{"formula": "orthorhombic Sn2InNi2", "sg": "Pmmn", "xc": "HSE06", "remark": "doubtful: it includes the strain energy of another functional's geometry", "E_f [eV/atom]": -0.19}
{"formula": "monoclinic AlAu6Y", "sg": "C2/m", "xc": "r²SCAN", "remark": "without LO-TO splitting", "top zone-centre optical mode [1/cm]": 278}
{"formula": "Ti6N2O", "sg": "P-31m", "case": "(10-10) surface, 4.5 Å film", "xc": "HSE06", "remark": "doubtful: it includes the strain energy of another functional's geometry", "γ_surf [J m⁻²]": 2.79}
{"formula": "BaAu2GeSn", "sg": "P4/nmm", "case": "neutral Ba interstitial, 30-atom cell", "xc": "HSE06", "DOS within ~0.4 eV of E_F [states/eV per atom]": 0.325}
{"formula": "MgSnAt4", "sg": "C2/m", "xc": "HSE06+D3", "a-axis length [Å]": 16.38, "b-axis lattice constant [Å]": 4.402, "lattice constant c [Å]": 7.796, "D_calc [g/cm³]": 6.548, "average nearest-neighbour interatomic distance [Å]": 3.071, "conventional unit-cell parameter β [deg]": 117.5}
{"formula": "hexagonal Sn2Hf6Ge", "sg": "P-62m", "xc": "r²SCAN", "E_f [eV/atom]": -0.52}
{"formula": "cubic palladium diselenide (010)", "sg": "Pa-3", "case": "film thickness 9.0 Å", "xc": "vdW-DF-cx", "remark": "doubtful: it includes the strain energy of another functional's geometry", "γ_surf [J m⁻²]": 0.53}
{"formula": "W5Mo", "sg": "C2/m", "xc": "r²SCAN+SOC", "DOS within ~0.2 eV of E_F [states/eV per atom]": 0.400}
{"formula": "cubic GaCr4Nb", "sg": "F-43m", "case": "tin substitutional on gallium (Sn_{Ga}), 1 out of 4", "xc": "PBEsol", "DOS within ~0.4 eV of E_F [states/eV per atom]": 0.638}
{"formula": "IrO2", "sg": "P42/mnm", "xc": "LDA", "DOS within ~0.2 eV of E_F [states/eV per atom]": 0.479}
{"formula": "orthorhombic Cd3S2Te (010)", "sg": "Fdd2", "case": "film thickness 12.8 Å", "xc": "HSE06", "calculated direct band gap [eV]": 2.159}
{"formula": "orthorhombic Zn2NiPt6", "sg": "Fmmm", "xc": "PBEsol", "DOS within ~0.4 eV of E_F [states/eV per atom]": 0.873}
{"formula": "trigonal HgScCsF6", "sg": "P312", "case": "neutral oxygen in an interstitial position (O_{i}), 27 atoms per supercell", "xc": "evGW@r²SCAN", "calculated largest energy gap near the Fermi level [eV]": 7.413, "calculated energy separation between the highest filled and lowest empty states [eV]": 7.413}
{"formula": "tetragonal Y8MgS4 (101)", "sg": "I4/m", "case": "film thickness 3.7 Å", "xc": "r²SCAN", "remark": "doubtful: it includes the strain energy of another functional's geometry", "γ_surf [J m⁻²]": 1.22}
{"formula": "trigonal Ti2TaO6 (11-20)", "sg": "P-31m", "case": "film thickness 9.9 Å", "xc": "SevenNet-0 (machine-learned potential)", "γ_surf [J m⁻²]": 0.81}
{"formula": "hexagonal delafossite CuYO2", "case": "cadmium substitutional on copper (Cd_{Cu}), 1 out of 8", "xc": "PBEsol", "substitution energy E_sub [eV]": 1.31}
{"formula": "chalcopyrite CdSiAs2", "sg": "I-42d", "case": "Nb substituting for Si, 1 in 8", "xc": "PBEsol", "remark": "doubtful", "net magnetic moment of the simulation cell (spin only) [μB]": 1, "maximum site-projected spin moment [μB]": 0.603}
{"formula": "trigonal Ge7SbSi16", "sg": "P-3m1", "case": "dopants far apart", "xc": "r²SCAN", "binding energy E_b of the defect pair (negative for attraction) [eV]": 0.121}
{"formula": "rock-salt TaC", "sg": "Fm-3m", "case": "Ga substituting for Ta, 1 in 27", "xc": "r²SCAN", "DOS within ~0.4 eV of E_F [states/eV per atom]": 0.276}
{"formula": "monoclinic Sn3Rh4As", "sg": "Pm", "case": "nickel substitutional on rhodium (Ni_{Rh}) (next to 1 As, 2 Rh and 5 Sn), 1 out of 16", "xc": "HSE06", "substitution energy E_sub [eV]": 0.66}
{"formula": "tetragonal SnCs2Cl2At2", "sg": "I4/mmm", "xc": "r²SCAN+D3(BJ)-ATM", "hole effective mass (harmonic mean over directions) [m_0]": 0.307}
{"formula": "trigonal ordered InTe0.5Se0.5", "sg": "P3m1", "case": "neutral vacancy on the selenium sublattice (V_{Se}) (site 1 of 2), pure-element reservoirs, 32-atom supercell", "xc": "rev-vdW-DF2", "formation energy [eV]": 2.44}
{"formula": "gadolinium oxide", "case": "(11-20) surface slab, ca. 7 Å thick, outermost gadolinium exchanged for scandium", "xc": "HSE06", "maximum site-projected spin moment [μB]": 6.843}
{"formula": "monoclinic Zn2Au2Pd5", "sg": "C2/m", "case": "neutral vacancy on the palladium sublattice (V_{Pd}) (next to 2 Au, 6 Pd and 4 Zn), pure-element reservoirs, 36-atom supercell", "xc": "PET-OMat-S (machine-learned potential)", "formation energy [eV]": 0.93}
{"formula": "trigonal V2FeAg2RbO8", "sg": "P-3", "case": "neutral vanadium antisite on the silver site, pure-element reservoirs, 42-atom supercell", "xc": "HSE06", "remark": "not the ground state; doubtful: it includes the strain energy of another functional's geometry", "formation energy [eV]": -3.03}
{"formula": "monoclinic Ag2Co8Nb5Ti", "sg": "P2/m", "xc": "PBEsol", "net spin moment [Bohr magnetons per atom]": 0.27}
{"formula": "TiIr2", "sg": "Pnma", "xc": "PBEsol", "E_f [eV/atom]": -0.74}
{"formula": "triclinic Ge6SSe3Te2", "sg": "P1", "xc": "PBEsol", "a-axis length [Å]": 4.001, "b-axis lattice constant [Å]": 7.994, "lattice constant c [Å]": 9.018}
{"formula": "tetragonal Ru4Y5Ca (110)", "sg": "P4/mmm", "case": "film thickness 9.6 Å", "xc": "r²SCAN", "work function [eV]": 3.37}
{"formula": "tetragonal BiCaO2I", "sg": "I4mm", "xc": "HSE06", "E_f [eV/atom]": -1.86}
{"formula": "ErSeO3Cl", "sg": "Pnma", "xc": "HSE06", "remark": "doubtful", "calculated band gap E_g [eV]": 5.73}
{"formula": "monoclinic SrBaGe3", "sg": "C2/c", "xc": "r²SCAN", "a-axis length [Å]": 4.919, "b-axis lattice constant [Å]": 27.74, "lattice constant c [Å]": 4.200}